Computed values

low-density amorphous InGaZnO4 (5.53 g/cm³), Ga atom (bonded to 4 O; 3.00 Å from the defect) at an O vacancy holding one H (charge -1; as H on metal; the missing O was bonded to 2 In and 1 Zn; nearest metals Zn at 1.7 Å, In at 1.7 Å, In at 2.3 Å, Zn at 3.2 Å and In at 3.3 Å) / r2SCAN (remark: such values missed their lab check; a learned potential made the glass; metals trap two of the electrons, and in HSE06 such forms are almost never as stable as charge +1) / C_Q (e²qQ/h) of ⁷¹Ga: 21.1 MHz / electric field gradient asymmetry parameter: 0.52
Y2CdGe2 (P4/mbm, no. 127), crystal structure from r2SCAN / r2SCAN with spin–orbit coupling / resistivity–mean free path product for transport along a, constant-λ approximation: 39.7 ×10⁻¹⁶ Ω m² / ρ₀λ product along c (constant mean free path approximation): 21.4 ×10⁻¹⁶ Ω m² / ratio λ/⟨σ⟩ of mean free path to direction-averaged conductivity (constant λ): 30.9 ×10⁻¹⁶ Ω m²
gas-phase dissociative electron attachment e⁻ + Hdmap → CH2NMe2⁻ + CH3CHOH, parent molecule: 1-dimethylamino-2-propanol / r2SCAN-D4//ωB97X-D3(BJ) (remark: not checked against measurements) / 0 K thermochemical limit for the reaction: 3.40 eV
SO2-adsorbed hydroxylated anatase TiO2 (001) surface, 4.7 terminal OH groups/nm², not dissociated, surface concentration 0.78E14 cm-2 / r2SCAN+rVV10 (remark: the real surface's reconstruction is left out) / surface deformation energy: 0.06 eV / adsorbate distortion energy: 0.00 eV / ΔE_int of the deformed adsorbate and slab: -0.59 eV / nonlocal dispersion contribution to the adsorption energy: -0.20 eV / change in zero-point vibrational energy on adsorption: 0.03 eV / largest harmonic wavenumber of the adsorbed species: 1334 cm^-1
amorphous In-Ga-Zn oxide (In:Ga:Zn = 4:1:1), O atom (bonded to 4 In; 2.87 Å from the defect) at an O vacancy (charge +2; the missing O was bonded to 3 In and 1 Zn; nearest metals Zn at 2.1 Å, In at 2.4 Å, In at 2.7 Å, In at 2.8 Å and Ga at 3.2 Å) / r2SCAN (remark: not checked against measurements; a learned potential made the glass; includes a lasting rearrangement of the glass; without the cell's charged background, about 0.2 eV higher per unit of positive charge; with the core hole its sign may differ) / initial-state oxygen 1s core-electron binding energy minus its mean value in the film without defects: -0.04 eV / initial-state ΔBE(O 1s) vs. the same atom without the defect: 0.19 eV
H2 adsorbed on the Si-terminated CoSi2(111) surface / RPBE//rev-vdW-DF2 (remark: the same calculation in rev-vdW-DF2 missed its lab check) / adsorption energy, with more negative values meaning stronger binding: 0.01 eV
α-cristobalite SiO2(101) surface with 4.9 single silanols/nm², etch step (*O)3Si(CH3) + H2O(g) → (*O)2Si(CH3)(OH) + *OH (H2O breaking the Si-O back bond), 1.63 nm² surface cell / HSE06-D3(BJ)//r2SCAN+rVV10 with a ωB97M-V cluster correction (remark: not checked against measurements) / ΔE_ads prior to reaction (< 0 when bound): -0.56 eV / energy of the product state with respect to the non-interacting reactants: 0.00 eV
Hf(NMe2)4 adsorbed on fluorinated monoclinic HfO2(001), with 7.6 bridging F per nm², coverage 0.95 per nm², intact / RPA+rSE@PBEsol//r2SCAN+rVV10 (remark: not checked against measurements; one of several forms of this termination; the surface is metastable, as it has a lower form) / Ead (negative values indicate attraction to the surface): -3.78 eV
HCl adsorbed on bare Re(0001), coverage 0.95 per nm², intact / r2SCAN+rVV10 (remark: at best metastable, as a reacted form is lower in r2SCAN+rVV10) / net Bader charge of the adsorbate: 0.02 e / adsorption-induced work function change: -0.46 eV
Si, substitutional gold atom, charge +1, spin 1, about Cs symmetry, nucleus: Si with 4 Si at 2.34 to 2.36 Å, 3.88 Å from the atom with the most spin, mean of 2 alike / PBEsol on HSE06 geometries (remark: the ground state is unsure; the isotropic part lacks core polarization) / isotropic ²⁹Si hyperfine parameter A_iso: -5.01 MHz / A_dip(²⁹Si) (A∥ = A_iso + 2A_dip): -1.81 MHz
bare W(110), Cl atom (bonded to 3 W of the surface; one of 2 alike) of reacted WCl5 (split into Cl3W (on W) and 2 × Cl (on W)), coverage 0.88 per nm² / PBEsol ΔSCF on r2SCAN+rVV10 geometries (remark: not checked against measurements; other products may be lower) / Cl 2p3/2 core-electron binding energy shift (ΔCEBE) relative to Cl bound to H in an isolated HCl molecule once the adsorbate-free substrate's work function is added: -2.91 eV
fluorine-passivated β-Ga2O3(010) with 11.6 fluorine atoms per nm², reaction Ga* + 3 F* + 3 H2O(g) → Ga vacancy + Ga(OH)3(g) + 3 HF(g) at a top Ga atom (originally bonded to 3 F and 2 O), 1.37 nm² surface cell / ωB97M-V//r2SCAN+rVV10 (remark: r2SCAN+rVV10 missed its lab check on which materials etch; the surface is metastable, as it has a lower form) / ΔE_rxn per atom removed (overall reaction): 5.55 eV
gas-phase reaction Ir(allyl)(CO)2 → Ir(CO)2 + allyl / ωB97M(2)//PBE0-D3(BJ) (remark: not checked against measurements; spin-orbit coupling is treated only roughly) / bond dissociation energy at 298 K (as an enthalpy): 361.9 kJ mol⁻¹
wurtzite AlN with La on 8.33% of the cation sites, (0001) film at +3% biaxial strain, one quasi-random Al44La4N48 cell, single domain / LDA (remark: not checked against measurements) / C11: 288 GPa / C12: 104 GPa / C13: 109 GPa / C33: 250 GPa / C44: 103 GPa
layered hexagonal (held flat) AlN with Sc on 25% of the cation sites, clamped to the wurtzite phase's (0001) plane at -3% biaxial strain, one quasi-random Al36Sc12N48 cell / r2SCAN+rVV10 (remark: not checked against measurements) / energy relative to the wurtzite film: 529.9 meV per formula unit
amorphous In-Ga oxide (In:Ga = 1:2), O atom (bonded to 2 In and 2 Ga at 1.90 to 2.23 Å), defect-free, quenched sample 1 / r2SCAN with semicore states (remark: such values missed their lab check; a learned potential made the glass) / ¹⁷O C_Q: -2.90 MHz
bare (-111) surface of monoclinic ZrO2, N atom (bonded to 2 C and Hf; one of 2 alike) of intact adsorbed Hf(NEtMe)4, coverage 0.75 × 10¹⁴ cm⁻² / r2SCAN+rVV10 / shortest N–C bond length: 1.45 Å / largest bond length d(N–C): 1.46 Å / internuclear distance of the nitrogen-hafnium bond: 2.09 Å / vertical distance above the highest heavy atom of the adsorbate-free surface: 2.7 Å
LiF (Fm-3m, no. 225), cleavage on the (110) plane, cleaved between atomic layers 1.41 Å apart, each surface terminated by both Li and F / r2SCAN / number of broken bonds per unit area: 35.5 per nm² / P-wave modulus perpendicular to the plane: 169 GPa
Ge–Si bond cleavage in GeHF2-SiH3 (a cluster model of SiGe) by HF in aqueous solution, direct mechanism with no adduct intermediate, 3 additional explicit waters, etchant concentration 1 mol/L / DLPNO-CCSD(T)/CBS//B3LYP-D4 plus ωB97M-V/SMD solvation (remark: this method missed its lab check) / Gibbs free energy of the reactant complex relative to the separated reactants at 25 °C: 25.8 kJ mol⁻¹ / Gibbs free energy of the transition state (Ge–F formation, Ge–Si cleavage, 3 H transfers) relative to the separated reactants at 25 °C: 206.3 kJ mol⁻¹ / relative Gibbs energy of the post-reaction complex (25 °C, separated reactants as zero): 18.3 kJ mol⁻¹
one H2S molecule on free-standing graphene with a six-atom hole (one ring) whose 6 rim atoms are replaced by N, at the transition state for passing through / RPBE-D3(0) on r2SCAN+rVV10 geometries (remark: the molecule can also react with the sheet) / total magnetic moment μ_tot (spin contribution): 0.84 Bohr magnetons
gas-phase dissociative ionization e⁻ + Se(OEt)2 → Se(OEt)⁺ + OEt + 2 e⁻ / ωB97M-V//ωB97X-D3(BJ) (remark: not checked against measurements; a structure keeps a stray imaginary mode) / 0 K thermochemical limit for the reaction: 10.89 eV
Sc at the Σ7 STGB (boundary plane (21-30), tilt axis [0001]) in hcp Ru, substitutional at Ru site, 3.28 solute atoms/nm² / r2SCAN + Landauer transport (remark: this method missed its lab check on pure metals' clean boundaries; may not be converged) / solute contribution to the specific grain boundary resistance: 0.245 fΩ m² / area-specific resistance: 0.821 fΩ m² / average reflection probability R: 54.6 % / Landauer conductance divided by cross-sectional area: 0.6651 ×10¹⁵ S/m²
gas-phase dissociative ionization e⁻ + BCpCl2 → BCpCl + Cl⁺ + 2 e⁻ / r2SCAN-D4//ωB97X-D3(BJ) (remark: not checked against measurements) / 0 K thermochemical limit for the reaction: 17.83 eV
amorphous In-Zn oxide (In:Zn = 1:1), Zn atom (neighbours O at 1.90, 2.01, 2.02 and 2.05 Å; nearest metal In at 2.97 Å; 4.91 Å from the defect) at an O vacancy (charge +1; the missing O was bonded to 1 In and 3 Zn; nearest metals In at 1.7 Å, Zn at 2.2 Å, Zn at 2.4 Å, Zn at 2.9 Å and Zn at 3.3 Å) / r2SCAN (remark: not checked against measurements; a learned potential made the glass; it may ionize in a larger cell; the isotropic part lacks core polarization; this form is never the stable one in HSE06) / isotropic ⁶⁷Zn hyperfine coupling constant: 10.2 MHz / ⁶⁷Zn HFC tensor principal value of least magnitude: 9.3 MHz / ⁶⁷Zn hyperfine coupling Ayy (intermediate-magnitude principal value): 9.7 MHz / ⁶⁷Zn hyperfine coupling Azz (largest-magnitude principal value): 11.5 MHz
aqueous [Al(C5HF6O2)(H2O)4]²⁺, octahedral, singlet, ligand bound by 2 carbonyl O; ligand, in any protonation state: hexafluoroacetylacetonate / B3LYP-D4/C-PCM with no outer waters / harmonic wavenumber of the highest-frequency mode: 3800 cm^-1
Ge2O≡Si• center near the interface of HfO2/SiO2 with Si0.75Ge0.25(001) coherently strained to Si, 0.4 Å into the Si0.75Ge0.25 from interface 4, the lower (001) face of Si0.75Ge0.25 against SiO2, total charge +1, reaction: Si-H + H on an anion → bare Si + H2 / r2SCAN (remark: one path at one site in one model; the same calculation in HSE06 missed its lab check) / E(TS) − E(neutral DB) − E(H2, gas) − E(hole at Si0.75Ge0.25 VBM): 0.69 eV / FS energy vs. bare neutral DB, H2(g) and a hole at the Si0.75Ge0.25 VB edge: 0.08 eV
reaction Al(CH3CH(CH2)CH3)2(CH3CH(CH3)O)* → Al(CH3CH(CH2)CH3)(CH3CH(CH3)O)* + CH3CH(CH2)CH3* on Al-terminated Al3Ti(110) / RPBE//rev-vdW-DF2 (remark: no saddle, as the path falls straight to the products) / peak energy of the proposed reaction pathway with respect to the adsorbed reactant: 0.16 eV / highest energy on the proposed pathway, relative to the vapor-phase reactant: -0.15 eV
β-Si3N4, defect pair of oxygen incorporated on the nitrogen sublattice and a silicon-on-nitrogen antisite, defect charge 0, N site with CN = 3, host d(N–Si) = 1.73–1.74 Å / r2SCAN / q_Bader(Si) for one atom 1.0 Å from the defect center: 0.92 e / q_Bader(Si) for one atom 1.3 Å from the defect center: 1.68 e / q_Bader(Si) for one atom 2.2 Å from the defect center: 1.82 e / q_Bader(Si) for one atom 2.3 Å from the defect center: 3.04 e / q_Bader(N) for one atom 2.6 Å from the defect center: -2.31 e / q_Bader(N) for one atom 2.7 Å from the defect center: -2.31 e
TiN (Fm-3m, no. 225), randomly placed N vacancies, defect-to-lattice-site ratio 12.0:100, corresponding to 24% of the nitrogen positions / PBEsol / d_min(N–N): 2.93 Å / smallest separation between any nitrogen atom and its nearest titanium neighbour: 2.00 Å / d_min(Ti–Ti): 2.80 Å
S substituting for Mo at the (112)[1-10] symmetric tilt grain boundary in C11b MoSi2, 1.22 solute atoms per nm² / PBEsol + Landauer transport (remark: the same calculation in r2SCAN missed its lab check on pure metals' clean boundaries; may not be converged; sensitive to the cell, as the crystal has few channels) / solute contribution to the specific grain boundary resistance: 4.5 fΩ m² / area-specific resistance: 18.2 fΩ m² / average reflection probability R: 72.4 % / Landauer conductance divided by cross-sectional area: 0.03980 ×10¹⁵ S/m²
clean Si(001)-(2×1) under −3.0% biaxial strain, reaction P (second layer) + Si (top layer) → P (top layer) + Si (second layer) (direct exchange between the top two layers; the two bonded atoms swap places directly, with no adatom or vacancy to help), 2.22 nm² surface cell / transition-state theory on r2SCAN+rVV10 (remark: not checked against measurements) / log10 of k in 1/s for the activated step at a temperature of 400 °C: 4.1 / log10 of k in 1/s for the activated step at a temperature of 600 °C: 6.2 / log10 of k in 1/s for the activated step at a temperature of 800 °C: 7.6 / log10 of k in 1/s for the activated step at a temperature of 1000 °C: 8.5
gaseous GaH2(OH), name: dihydrido(hydroxo)gallium / ωB97M-V//ωB97X-D3(BJ) (remark: not checked against measurements) / IE_v: 11.21 eV / adiabatic ionization potential: 10.43 eV / adiabatic electron affinity (AEA): 0.11 eV / negative-ion vertical detachment energy: 0.93 eV